Bi2NiRhO8 [#10] was studied in r²SCAN+U, where its mean atomic volume equals 12.1 Å^3/atom.
Within DFT (r2SCAN), MnRhSn4 [#97] is found to have a shortest Mn–Rh distance of 2.75 Å and a shortest Mn–Sn distance of 2.85 Å.